Computed values

When Hf4GeAs (P4/mcc) is calculated with r2SCAN meta-GGA, the colour CIELAB (L*) is 76, the colour CIELAB (a*) is -1, the colour CIELAB (b*) is 5 and the colour CIELAB (C*) is 5. We ran r²SCAN+rVV10 on 2H-tungsten ditelluride and found that its electron density of states mass is 1.5 m_e, its effective density of conduction states at 300 K is 4.8e+19 per cm³, its distance to the next conduction band is 0.53 eV, its hole mass is 0.69 m_e, its hole density of states mass is 1.2 m_e and its effective density of valence states at 300 K is 3.3e+19 per cm³. When CaLaPd2Ge4 (Amm2) is calculated with r2SCAN meta-GGA, the electrons per atom (filled shells, La 5d) is 2.1, the band centre from the Fermi level (filled shells, La 5d) is -2.56 eV, the electrons per atom (filled shells, La 4f) is 0.2, the band centre from the Fermi level (filled shells, La 4f) is -1.80 eV, the electrons per atom (filled shells, Pd 4d) is 9.2 and the band centre from the Fermi level (filled shells, Pd 4d) is -3.84 eV. When Ca2Au4Al3 (Cmce) is calculated with r2SCAN meta-GGA, the states at the Fermi level is 0.36 per eV per atom. When ZrPtZn5 (P4/mmm) is calculated with r2SCAN meta-GGA, the formation energy is -0.4 eV per atom. When Ta2Te (C2/m) is calculated with r2SCAN meta-GGA, the resistivity times mean free path along worst axis is 39.2 ×10⁻¹⁶ Ω m². When Hf4VSn3 (I4/mcm) is calculated with r2SCAN meta-GGA, the formation energy is -0.4 eV per atom. We ran r2SCAN meta-GGA on Sc5Zn2Ga5 (Immm) and found that its mean Bader basin volume (Sc) is 12.5 Å³, its mean Bader basin volume (Zn) is 18.4 Å³ and its mean Bader basin volume (Ga) is 24.2 Å³. We ran r2SCAN meta-GGA on Nb14MoAl (P4/mmm) and found that its nearest neighbours (Nb–Mo) is 2.81 Å, its nearest neighbours (Nb–Nb) is 2.82 Å and its nearest neighbours (Nb–Al) is 2.87 Å. When Nb6W5Al (Immm) is calculated with r2SCAN meta-GGA, the states at Fermi level with spin-orbit coupling is 0.57 per eV per atom and the cohesive energy with spin-orbit coupling is 6.71 eV/atom. We ran r²SCAN+U on CuCdPdO4 (Imma) and found that its nearest neighbours (Cu–O) is 1.98 Å, its nearest neighbours (Pd–O) is 2.01 Å and its nearest neighbours (Cd–O) is 2.16 Å. We ran r2SCAN meta-GGA on NbMnRh6 (P4/mmm) and found that its states at the Fermi level per eV per atom of its element (Nb 4d) is 0.51, its states at the Fermi level per eV per atom of its element (Mn 3d) is 0.45 and its states at the Fermi level per eV per atom of its element (Rh 4d) is 0.72.